DFT results

r²SCAN predicts that iron platinum (FePt) (C2/m, #12) has a nearest neighbours (Fe–Pt) of 2.59 Å.
r²SCAN predicts that Ca₅MgZn₂ (I4/mcm, #140) has a unscreened plasma energy of free electrons of 3.36 eV, a lowest plasmon of 10.05 eV, a plasmonic quality −ε1/ε2 at 633 nm of 2.1, a sunlight absorbed by an opaque piece of 22 %, a daylight through a 10 nm film of 55 % and a width of hyperbolic range of 0.00 eV.
r²SCAN gives TiTaRhAu (P4mm) an absorption of a small sphere in water (400 to 700 nm) of 10 μm²/μm³ and an absorption of a small sphere in water (700 to 1350 nm) of 4.3 μm²/μm³.
r²SCAN predicts that Rb₂CdZn₂O₄ (C2/m, #12) has a formation energy of -1.4 eV/atom.
r²SCAN predicts that La₃Zn₄Ga₄ (Immm, #71) has a mean Bader charge (La) of 1.47 e, a mean Bader charge (Zn) of -0.38 e and a mean Bader charge (Ga) of -0.72 e.
r2SCAN+U gives BaCo2(AsO4)2 (P-1) an electron density of states mass of 0.44 m_e, an effective density of conduction states at 300 K of 7.4e+18 per cm³, a distance to the next conduction band of its spin of 0.40 eV, a hole mass of 14 m_e, a hole density of states mass of 8.9 m_e and an effective density of valence states at 300 K of 6.6e+20 per cm³.
r2SCAN+rVV10 predicts that Sn2BiAs (R-3m) has an elastic constant (C11) of 97.0 GPa, an elastic constant (C12) of 39.5 GPa, an elastic constant (C13) of 52.7 GPa, an elastic constant (C33) of 78.4 GPa, an elastic constant (C44) of 41.8 GPa and an elastic constant (C14) of 22.6 GPa.
r²SCAN gives Pd₇Pt (Fm3̄m, #225) a formation energy of 0.0 eV/atom.
r²SCAN predicts that Mn₂Pt₉Ga (P4/mmm, #123) has a field gradient Vzz (Mn) of -0.22 ×10²¹ V/m², a field gradient's asymmetry (Mn) of 0.00, a quadrupole coupling size (Mn) of 1.72 MHz, a highest NQR line (Mn) of 0.515 MHz, a field gradient Vzz (Ga) of -0.25 ×10²¹ V/m² and a field gradient's asymmetry (Ga) of 0.00.
r2SCAN+rVV10 predicts that Rb₃Ce₂US₆ (C2/m, #12) has a largest spin moment within a sphere of 2.56 μB.
r2SCAN+rVV10 predicts that NaEuHgSb (F4̄3m, #216) has an electron density of states mass of 0.90 m_e, an effective density of conduction states at 300 K of 2.2e+19 per cm³, a distance to the next conduction band of its spin of 0.45 eV, a distance to the conduction bottom of the other spin of 0.24 eV, a hole mass of 0.55 m_e and a hole density of states mass of 3.4 m_e.
r²SCAN predicts that RuGe (Pnma, #62) has a quadrupole coupling size (Ge) of 45.0 MHz and a highest NQR line (Ge) of 7.17 MHz.